Simulation summary

[r2SCAN-D4/SMD//B3LYP-D4 with 12 explicit outer waters] ionization of [Pt(C3H2O4)(H2O)2] in water to its conjugate base [Pt(C3H2O4)(OH)(H2O)]⁻ and H⁺, ligand, in any protonation state: malonate (remark: the same calculation in ωB97M-V/SMD missed its lab check; the method's mean absolute error on like measurements is 2.6 log units): pKa at 25 °C = 5.5
[r2SCAN with semicore states] amorphous mixed oxide of indium, gallium and zinc in the atomic proportions 1:2:1, O atom (bonded to 2 In and 1 Zn at 2.04 to 2.15 Å), melt-quench model no. 5, without defects (remark: such values missed their lab check; a learned potential made the glass): quadrupole coupling C_Q of ¹⁷O = -2.76 MHz
[B3LYP-D4/C-PCM with no outer waters] aqueous [Sn(C5H7O2)(OH)(H2O)], distorted seesaw, singlet, ligand bound by 2 carbonyl O; ligand, in any protonation state: acetylacetonate: O-H bond length of the most positive H = 0.970 Å, zero-point energy = 384.3 kJ/mol, coordination number of Sn = 4
[r2SCAN+rVV10] layered hexagonal AlN, held flat, with Zr substituted on 6.25% of cation sites and 2.08% of cation sites left vacant for charge compensation, epitaxial constraint: wurtzite-phase (0001), biaxial strain -1%, single quasirandom configuration, Al44Zr3N48 (remark: not checked against measurements): energy relative to the wurtzite film = 397.5 meV per formula unit
[PBEsol on HSE06 geometries] hexagonal La2O3 (space group P-3m1), Zr on La's site next to a vacancy of O, charge 0, spin 1/2, on the O site with 4 La at a mean 2.39 Å, about Cs symmetry, nucleus: La with 7 O at 2.36 to 2.69 Å, 3.99 Å from the atom with the most spin, mean of 2 alike (remark: hardly checked against measurements for such a metal; this charge is never the stable one; the orbital term is left out, and may be large; the isotropic part lacks core polarization): isotropic ¹³⁹La hyperfine coupling a = 7.75 MHz, axial ¹³⁹La hyperfine coupling b (A∥ = a + 2b) = 0.49 MHz
[r2SCAN on r2SCAN+rVV10 geometries] HfS2 (P-3m1) with 2.08% Nb substitution for Hf (3.1×10²⁰ cm⁻³), bulk layered crystal, periodic array of neutral dopants, at the undoped r2SCAN+rVV10 lattice, site symmetry 2/m, no spin-orbit coupling (remark: not checked against measurements; another form is close in energy, and other methods may prefer it): calculated mean energy of the second-lowest majority-spin Nb d level in the gap (above the valence band edge) = 1.25 eV, calculated bottom of the second-lowest majority-spin Nb d level in the gap (above the valence band edge) = 1.11 eV, calculated top of the second-lowest majority-spin Nb d level in the gap (above the valence band edge) = 1.32 eV, filling of the second-lowest majority-spin Nb d level in the gap = 0.0 %, share on Nb of the second-lowest majority-spin Nb d level in the gap = 54 %
[r2SCAN] CuAl2 (space group I4/mcm), K migration by the vacancy mechanism, on Al's site, paired with a vacancy of Al (remark: not checked against measurements): solute-vacancy binding energy (positive if they attract) = 1.40 eV
[r2SCAN] heavily C-doped AlN (P6₃mc) at a doping level of 6.7×10²⁰ cm⁻³ (1.39% of Al replaced), neutral dopant superlattice, lattice fixed at the undoped r2SCAN value, C_s site, without SOC (remark: not checked against measurements; another form is close in energy, and other methods may prefer it): calculated mean energy of the majority-spin C p level in the gap (above the valence band edge) = 2.63 eV, calculated bottom of the majority-spin C p level in the gap (above the valence band edge) = 2.61 eV, calculated top of the majority-spin C p level in the gap (above the valence band edge) = 2.64 eV, filling of the majority-spin C p level in the gap = 100 %, share on C of the majority-spin C p level in the gap = 50 %
[harmonic transition-state theory on rev-vdW-DF2] the reaction HCOOH* → CHOH* + O* on Ir(111) precovered with 2.9 PF3 per nm², 1.03 nm² cell (remark: this method missed its lab check on clean surfaces' barriers; any barrier to entering the layer is left out): log10 of the reaction probability per collision from the gas (300 °C, if the layer doesn't block it) = -6.8
[r2SCAN molecular dynamics] Mo(110), with half a layer of O in threefold hollows (2×1), one impact of a neutral 35 eV Ar atom, incident along the normal, aimed at a point 0.1 Å from the highest atom, which is O, on a line that passes 0.10 Å from O 1.1 Å above the top and 1.65 Å from Mo at the top, slab at 0 K, depths below the host's highest atom, negative above it (remark: one trajectory, not a mean): gain in potential energy (at 73.2 fs) = 18.30 eV, gain in potential energy (at 91.4 fs) = 19.08 eV, gain in potential energy (at 109.5 fs) = 23.82 eV, gain in potential energy (at 127.5 fs) = 23.26 eV, gain in potential energy (at 169.4 fs) = 18.20 eV, gain in potential energy (at 336.1 fs) = 15.73 eV
[PBEsol (partly with r2SCAN force constants) + T-matrix and Boltzmann transport] aluminium nitride, interstitial Ni atom, q = +1, spin 1/2, defects at 1×10²⁶ m⁻³, phonon-electron scattering omitted, mean over crystal directions (remark: the same calculation in r2SCAN missed its lab check on dopants that give free carriers; the defect's scattering is probably a little low; leaves out scattering by the defect's spin or reorientation; sensitive to a small gap between the defect's levels): lattice thermal conductivity at 200 K = 134 W/(m K), lattice thermal conductivity at 400 K = 85.9 W/(m K), lattice thermal conductivity at 600 K = 64.4 W/(m K)
[PBE0-D3(BJ)/SMD//B3LYP-D4] the aqueous cleavage of the Si-N bond of Si(NH2)(OH)2-N(SiH3)2 (a cluster model of silicon nitride) by OH⁻ with N(CH3)4⁺, 3 further explicit waters, etchant at 1 mol/L, its parts already together, associative path (remark: this method missed its lab check): Gibbs energy of the fourth transition state relative to the separated reactants (Si-N breaks and H transfer, 25 °C) = 40.6 kJ/mol, Gibbs energy of the product complex relative to the separated reactants (25 °C) = -36.1 kJ/mol
[r2SCAN] boron nitride (space group F-43m), Mg incorporated on the B sublattice neighboring an interstitial H atom, charge -2, Cs symmetry, atom: the defect's H, with 1 B and 1 Mg as neighbours: on-site force constant (stiffest axis, with all other atoms held) = 28.6 eV/Å², on-site force constant (middle axis, with all other atoms held) = 16.5 eV/Å², on-site force constant (softest axis, with all other atoms held) = 10.9 eV/Å², harmonic zero-point energy with H less that with D = 118 meV
[r2SCAN] Ta2AlC (space group P63/mmc), interstitial N, most stable site, N next to 3 Al and 2 Ta: vibrational energy ħω of N in the fixed host (lowest of three modes) = 72 meV, vibrational energy ħω of N in the fixed host (middle of three modes) = 72 meV, vibrational energy ħω of N in the fixed host (highest of three modes) = 75 meV
[PW6B95-D3(BJ)//ωB97X-D3(BJ)] the product complex of the gas-phase ligand exchange GaF3 + BBr3 → GaBrF2 + BBr2F, singlet (remark: not checked against measurements): enthalpy at 298 K relative to the separated reactants = -136.8 kJ/mol
[LDA] Ge_Mg + V_Mg co-doped rocksalt MgO (2 and 2 per 16 f.u.), lowest-energy config. found, stress = 0, SG P4/mmm, pseudocubic a ≤ b ≤ c (remark: not checked against measurements; functionals disagree on whether it's polar; includes local shifts around the defects): ionic polarization from formal charges = 0.0 μC/cm²
[r2SCAN ΔSCF] amorphous In-Zn oxide (In:Zn = 2:1), O atom (neighbours Zn at 1.90 Å (which has 4 O), In at 2.18 Å (5 O), In at 2.22 Å (6 O), In at 2.40 Å (6 O)), defect-free, quenched sample 7 (remark: not checked against measurements; a learned potential made the glass): core-level O 1s binding-energy shift (relative to its element's mean in the defect-free film) = 0.43 eV
[HISS] single H trapped at an O vacancy in amorphous In–W–O with an In:W cation ratio of 14:1 (remark: a learned potential made the glass; not checked against measurements; only 6 of 12 sites gave a value): standard deviation over sites of the reaction energy per H of filling the vacancy from H2 gas (charge +2 when empty and +1 when filled, Fermi level at the conduction band minimum) = 0.24 eV
[HSE06 on r2SCAN geometries] gallium zinc oxide (amorphous, 1 Ga per 5 Zn), Zn atom (bonded to 4 O; 2.53 Å from the defect) at interstitial H (charge -1; as a hydroxyl; nearest metals Zn at 2.5 Å, Zn at 2.5 Å, Zn at 3.3 Å, Zn at 3.4 Å and Zn at 3.6 Å) (remark: such values missed their lab check; a learned potential made the glass; it may ionize in a larger cell; metals trap two of the electrons, and in HSE06 such forms are almost never as stable as charge +1): quadrupole coupling C_Q of ⁶⁷Zn = -7.5 MHz
[RPBE//r2SCAN+rVV10] solid ZnF2 (space group P42/mnm), etch reaction ZnF2(s) + THF(g) → ZnF2(THF)(g) (remark: only r2SCAN+rVV10 has a lab check's verdict): overall reaction energy per atom removed = 0.84 eV
[rev-vdW-DF2//r2SCAN+rVV10] 4H-SiC(0001), with one H on each top Si atom, etch step (*C)3Si• + HCl(g) → (*C)3SiCl + H(g) (the dangling bond taking Cl from HCl), 0.98 nm² cell (remark: not checked against measurements; on the hexagonally stacked one of this polytype's two terraces): adsorption energy before reaction (negative if bound) = -0.15 eV, reaction energy (from the separated reactants to the separated products) = -0.13 eV, reaction energy (from the separated reactants to the adsorbed products, before desorption) = -0.17 eV, desorption energy of the gaseous product = 0.03 eV
[r2SCAN+rVV10] amorphous InGaZnO4, reaction Zn-O + H2 → Zn-H + H-O of one molecule with one Zn-O bond, at one 1.99 Å bond picked for a low product, with the attacked Zn bonded to 4 O, and the leaving O to 1 Ga, 1 Zn and 1 In at angles of 100° and 116° to the bond (remark: barely checked against measurements; a learned potential made the glass; other bonds change too; probably about 0.2 eV too low, to judge by coupled cluster on molecules; the search is unsure in glasses with a metal; reducing the cations instead may be far more favourable; includes a lasting rearrangement of the glass): transition-state energy (relative to the free gas and the empty glass) = 1.25 eV
[LAK on r2SCAN geometries] amorphous In-Ga oxide (In:Ga = 1:5), O atom (bonded to 1 In and 2 Ga; 3.46 Å from the defect) at interstitial H (charge -1; as H on metal; nearest metals Ga at 1.6 Å, Ga at 2.9 Å, In at 3.4 Å, In at 3.4 Å and Ga at 3.5 Å) (remark: such values missed their lab check; a learned potential made the glass; usually not the lowest form at this charge): quadrupole coupling C_Q of ¹⁷O = 5.00 MHz
[PBEsol ΔSCF on r2SCAN+rVV10 geometries] α-cristobalite SiO2(101) with 4.9 single silanols per nm², C atom (in a molecule with no bond to the surface; bonded to 3 H and N; one of 6 alike) of intact adsorbed ZrCp(NMe2)3, coverage 0.61 per nm² (remark: its lab check passed, but had no case like this; at best metastable, as a reacted form is lower): core-level C 1s binding energy (from the vacuum level of the adsorbate-free surface, calibrated to one measured line) = 290.82 eV
[harmonic transition-state theory on optB88-vdW//rev-vdW-DF2] HCOOH* dissociation to HCOO* and H* on the Rh(211) surface with 1.7 preadsorbed EtCp ligands per nm², simulation cell of 1.78 nm² in the surface plane (remark: the same calculation in rev-vdW-DF2 missed its lab check on clean surfaces' barriers; any barrier to entering the layer is left out): log10 of the reaction probability per collision from the gas (300 °C, if the layer doesn't block it) = 0.0
[LDA] o-ZrO2 (Pca2_1) anion-doped with S on 1.56% of the anion sublattice, variable-cell relaxation to zero stress, Zr32O63S supercell (remark: not checked against measurements): Hill bulk modulus = 218 GPa, Hill shear modulus = 106 GPa
[PBE0-D3(BJ)/SMD//B3LYP-D4] aqueous cleavage of the Si-Si bond of SiF-Si at a corner of a ten-atom silicon cage capped with H, as on a (111) face (a cluster model of silicon), by HF2⁻ with NH4⁺, 3 additional explicit water molecules, 1 M preassociated etchant, associative pathway (remark: this method missed its lab check; no saddle was found, so a constrained structure stands in for it): Gibbs energy of the second transition state relative to the separated reactants (Si-Si breaks, 25 °C) = 93.5 kJ/mol
[r2SCAN+rVV10] pristine Si(100) in the p(2×2) asymmetric-dimer structure, band of the C-H stretch of CH3 bonded to N (mixed with the antisymmetric C-H stretch of CH3 bonded to N; the higher in wavenumber of 2 such; one mode per cell) at the reacting site after the step HfCp(NMe2)3 → Hf(C5H5)(NMe2)2* + NMe2*, lateral cell size 1.2 nm² (remark: the product may have lower forms): mean length of the stretching bonds = 1.099 Å, Cartesian force constant between the bond's two atoms (along the bond) = 28.0 eV/Å², share of the named motion in the band = 58 %
[LAK on r2SCAN geometries] heavily doped InGaZnO4 (R3m) in which 1.4×10²¹ manganese atoms per cm³ replace 11.1% of the indium atoms, layered Ga/Zn ordering, periodically repeated neutral impurities, r2SCAN lattice of the pure host crystal, spin-orbit coupling not included (remark: not checked against measurements; other states lie between the host-like edges): calculated gap between the doped cell's filled and empty bands (at the sampled k-points) = 1.030 eV
[r2SCAN] gallium(III) antimonide (space group F-43m), strained along the (110) plane normal, no lateral cell relaxation: true tensile stress (at 18% tensile strain) = 10.3 GPa, true tensile stress (at 21% tensile strain) = 10.8 GPa, true tensile stress (at 24% tensile strain) = 11.0 GPa, true tensile stress (at 27% tensile strain) = 10.9 GPa, true tensile stress (at 30% tensile strain) = 10.7 GPa
[r2SCAN with semicore states] indium zinc oxide (amorphous, 1 In per 2 Zn), O atom (bonded to 2 In and 2 Zn at 1.99 to 2.25 Å), melt-quench model no. 6, without defects (remark: such values missed their lab check; a learned potential made the glass): quadrupole coupling C_Q of ¹⁷O = 2.18 MHz
[r2SCAN] CdTe (space group F-43m), in uniaxial strain normal to (100), lateral lattice held (remark: past the first instability in r2SCAN): distance between the Cd-Te neighbours that the load stretches most (at 45% tensile strain) = 3.319 Å, distance between the Cd-Te neighbours that the load stretches most (at 48% tensile strain) = 3.354 Å, distance between the Cd-Te neighbours that the load stretches most (at 51% tensile strain) = 3.390 Å, distance between the Cd-Te neighbours that the load stretches most (at 54% tensile strain) = 3.426 Å, distance between the Cd-Te neighbours that the load stretches most (at 57% tensile strain) = 3.462 Å